{"compound": "AgInSe2O8", "space_group": "C2/m", "method": "r²SCAN", "B/G ratio": 1.94, "compressional wave velocity [km/s]": 3.73, "shear sound velocity [km/s]": 2.06, "average speed of sound [km/s]": 2.29, "Debye temp. [K]": 280, "κ_min [W/m-K]": 0.73}